DFT results

Sb2O3 (space group Pccn), (001) surface, 5.4 Å film by PBEsol -> EA 5.51 eV
Ca2O7V2 (1 1 0) (space group No. 12), film thickness 16.7 Å by HSE06 -> EA 2.93 eV
SiBiTe3 (space group R-3), sheet, 3 layers by rev-vdW-DF2 -> EA 4.20 eV
Al3Fe (0 0 1) (space group No. 136), film thickness 12.6 Å by PBEsol -> EA 3.82 eV